Calculated properties

1. amorphous SiO2 surface with an F coverage of 4.1 nm⁻², etch step (*O)2SiF2 + CF3(g) → (*O)SiF2(CF3) + *O• (CF3• breaking the Si-O back bond, from the Si side; once the site has reacted with 1 HF), initial Si site coordination: 2 F at 1.56/1.57 Å + 2 O at 1.60/1.60 Å, A_cell = 1.45 nm²: HSE06-D3(BJ)//r2SCAN+rVV10 with a CCSD(T) cluster correction (remark: this method missed its lab check on barriers; one patch of a glass that a learned potential made; one site of one small amorphous model; semilocal DFT tends to lower or remove radicals' barriers; the surface is metastable, as it has a lower form) intrinsic barrier from the adsorbed state 2.94 eV, energy of the TS referenced to the separated reactants 2.76 eV, activation energy of the reverse reaction 0.32 eV, largest cumulative energy rise between any state and a later one on the reaction pathway 2.94 eV